First-principles data

| crystal | symmetry | case | method | remark | result |
|---|---|---|---|---|---|
| SiO2 (amorphous, surface OH: 4.1 nm⁻²) | - | band of the antisymmetric Si-O stretch of O bonded to two Si (mixed with the O-C stretch of CH3 bonded to O; one mode per cell) at the reacting site after the step O-H* + Si(nPr)(OMe)3 → O-Si(OMe)3* + C3H8, simulation cell of 1.5 nm² | rev-vdW-DF2 | one small patch, and a learned potential made the glass; the product may have lower forms | average bond length for the stretching mode 1.629 Å |
| ScCl3 + SiF4 → ScCl2F + SiClF3 (gas-phase ligand exchange) | - | - | r2SCAN-D4//ωB97X-D3(BJ) | not checked against measurements | enthalpy change of the reaction at 298 K 35.4 kJ mol⁻¹ |
| lone Mg ad-atom on Co(0001) | - | unreacted adsorbed state | RPBE | the same calculation in r2SCAN+rVV10 missed its lab check | energy required to remove the adatom from the surface to vacuum as a free atom 1.57 eV |
| HfSiO4 | I41/amd | La on Hf's site next to P on Si's site, charge +1, spin 1/2, about C2v symmetry, nucleus: Si with 4 O at 1.61 to 1.62 Å, 4.18 Å from the atom with the most spin, mean of 2 alike | HSE06 | the isotropic part lacks core polarization | ²⁹Si A-tensor principal component of least magnitude 7.48 MHz; intermediate-magnitude principal value of the ²⁹Si hyperfine tensor 8.84 MHz; largest-magnitude principal value of the ²⁹Si hyperfine tensor 8.92 MHz |